First-principles data

[HSE06] Mo4AlPt3 (Amm2): cell volume per atom = 15.0 Å³/atom
[r2SCAN] CrFeV4 (P4/mmm): cell volume per atom = 12.2 Å³/atom
[r2SCAN+D3(BJ)] AgSe3SrY (Cmcm): cell volume per atom = 25.2 Å³/atom
[mBEEF] Cs2Sb2Sn (Ibam): cell volume per atom = 49.1 Å³/atom
[HSE06+D3(BJ)] NbReS3Se (P3m1): cell volume per atom = 17.6 Å³/atom
[r2SCAN] Pd5Zr (Cmmm): cell volume per atom = 15.7 Å³/atom
[r2SCAN+rVV10] LiNa3Se4Sr2 (Cm): cell volume per atom = 26.4 Å³/atom
[r2SCAN] AlCo4Nb (F-43m) (remark: doubtful): cell volume per atom = 12.5 Å³/atom